Calculated properties

monoclinic HgCu2SiSTe2Se in Cm by LDA -> E_mix (ref. Cu2HgSiSSe3 and Cu2HgSiSTe3, both Cm) 17.46 meV atom⁻¹
Cu2HgSiSTeSe2 in Cm by LDA (remark: doubtful: it includes the strain energy of another functional's geometry) -> E_mix (ref. Cu2HgSiSSe3 and Cu2HgSiSTe3, both Cm) 5.214 meV atom⁻¹